Calculated properties

Formula, Symmetry, Functional, Formation energy [eV per atom], experiment
LaZrAsO, "P4/nmm, #129", r2SCAN, -2.24, -
Ti5Nb2Au intermetallic, "I4/mmm, #139", r2SCAN, -0.10, -
BiCu3Se3, R-3, r2SCAN, -0.19, "BiCu3Se3 (phase not stated): formation enthalpy = -155.9 kJ/mol (298 K, EMF)"
KHgInF6, P-31c, r2SCAN, -2.46, -
Ca2Au3Ga5 intermetallic, "Cmc2_1, #36", r2SCAN, -0.57, -
Zr3NiPtCuAl3, P-6, r2SCAN, -0.78, -
rubidium dysprosium copper sulfide (Rb2Dy4Cu4S9), "C2/m, #12", r2SCAN, -1.66, -
Y2FeAl3, P63/mmc, r2SCAN, -0.44, -
indium tungsten oxide (InW3O9), "P6mm, #183", r2SCAN+U, -2.06, -
Sc5CSe4, "I4/mmm, #139", r2SCAN, -1.59, -
rubidium potassium copper arsenide (RbKCuAs), "P2_1/m, #11", r2SCAN+rVV10, -0.43, -
strontium actinium protactinium nitride (Sr2AcPaN4), "P2/m, #10", r2SCAN, -1.39, -